Simulation summary

r²SCAN+rVV10 gives CrO (P4$_2$/mmc, tetragonal) (remark: not the ground state) a net magnetic moment μ of 1.7 μB per atom.